According to r2SCAN+rVV10, a neutral Ge vacancy (site 1 of 2) in Mn2FeGe3 (Cmmm) (36-atom cell) has an average DOS within approximately ±0.4 eV of the Fermi level of 0.405 states/eV per atom, a spin polarization around the Fermi energy of -19.80 % and a largest on-site spin moment of 2.774 μ_B. According to r2SCAN meta-GGA, the neutral point defect La<sub>Ti</sub> in LaRh<sub>2</sub>Ti<sub>2</sub> (I4/mmm) (calculated in a cell of 25 atoms) has an avg. 1NN radial relaxation around the defect (+ outward, − inward) of 0.177 Å and a maximum host-atom displacement of 0.183 Å. According to r2SCAN meta-GGA, the (110) facet of La<sub>4</sub>SSbSe<sub>2</sub> (Imma) (9.1 Å slab) has an average DOS within approximately ±0.2 eV of the Fermi level of 0.434 states/eV per atom. At the r2SCAN meta-GGA level, the (10-10) facet of NiPd<sub>2</sub>Sb<sub>6</sub> (P-31m) (22.9 Å slab) shows a work function φ of 4.69 eV. At the r2SCAN+SOC level, CsNbTe<sub>4</sub>Tl<sub>2</sub> (I-42m) (remark: doubtful: it includes the strain energy of another functional's geometry) shows a ΔH<sub>f</sub> of -0.60 eV per atom. At the DFT (PBEsol) level, YSi2TaO8 (I-4m2) shows a static ε<sub>r</sub> of 12.5. At the PET-OMat-S (machine-learned potential) level, AlNi<sub>2</sub>Pt<sub>3</sub> (Cmmm) shows a bulk modulus of 204 GPa. According to WC, the (11-20) facet of AlCNSi (P3m1) (10.8 Å slab) has an electron affinity χ of 3.30 eV. At the DFT-LDA level, the neutral point defect Al<sub>Ga</sub> in Al<sub>2</sub>CrGa (I4/mmm) (32 atoms per supercell, pure elements as reference) (remark: doubtful: it includes the strain energy of another functional's geometry) shows a formation energy of -0.10 eV. According to DFT-LDA, the neutral point defect Vac<sub>Zn</sub> in Ge<sub>7</sub>Ti<sub>4</sub>Zn (I-4m2) (48 atoms per supercell, pure elements as reference) (remark: doubtful: it includes the strain energy of another functional's geometry) has a formation energy of 1.59 eV. According to DD-r2SCANH, the point defect Ni<sub>Cu</sub> in BaCuPS<sub>4</sub> (I-4) (substitution level 1/4) has a computed largest gap near E<sub>F</sub> of 3.463 eV, a computed energy of the lowest unoccupied state relative to the highest occupied state of 3.463 eV, a total magnetization of the cell of 1 μ_B and a largest on-site spin moment of 0.890 μ_B. According to AM05, the (100) surface of Nb5Sn (Cmmm) (4.6 Å film) (remark: doubtful: it includes the strain energy of another functional's geometry) has a surface energy γ of 2.15 J/m².